* bare Mo(110) versus amorphous Si3N4 with 4.3 NH2 and 4.3 NH per nm², initial uptake of MoCl5 after the inhibitor 2,2,6,6-tetramethyl-3,5-heptanedione (enol) (100 Pa; a full layer wherever it stays), precursor at 10 Pa: transition-state theory on optB88-vdW//r2SCAN+rVV10 (no better than guessing on published processes) (remark: r2SCAN+rVV10 missed its lab check on sticking probabilities; first steps on ideal surfaces, not a film's selectivity; one patch of a glass that a learned potential made; the slab has a lower form; this approach missed its lab check on selectivity; uptake on Mo(110) may be too high; uptake on Si3N4 may be too high) log10 of the uptake rate on Mo(110) over that on Si3N4 (250 °C) 16.1, log10 of the uptake rate on Mo(110) over that on Si3N4 (400 °C) 13.8, log10 of the uptake rate on Mo(110) over that on Si3N4 (550 °C) 12.4